Simulation summary

Calculations on the GaN(10-10) surface carrying 8.1 adsorbed fluorine atoms per nm², with no adsorbates beforehand (cell area 0.99 nm²) with HSE06//r²SCAN+rVV10 (remark: a rebuilt layer, which a real surface needn't reach) yield a valence-band maximum (VBM) of the upper half-slab on the absolute vacuum scale of -7.87 eV and a lowest unoccupied eigenvalue of the upper half of the slab, aligned to the vacuum level of -4.31 eV.